compound & space group & case & theory & result \\
\hline
FeCaSrRaSe6 & F-43m & - & HSE06 & average DOS within approximately ±0.2 eV of the Fermi level 0.470 states/eV per atom; spin polarisation of the electronic states near the Fermi level 15.64 %; largest on-site spin moment 3.539 μB \\
PdHf & P4/nmm & +3% (110) biaxial strain & PBEsol & average DOS within approximately ±0.2 eV of the Fermi level 0.911 states/eV per atom; average electron speed at the Fermi level 2.437 10⁵ m/s; energy difference ΔE with respect to the unstrained lattice 26.09 meV per atom; average in-plane stress (σ_xx + σ_yy)/2 (tensile > 0) 7.669 GPa \\